Calculated properties

PBE predicts that Na2PtO6 (#148) (remark: doubtful) has an orientationally averaged effective hole mass (harmonic average) of 2.436 m_e.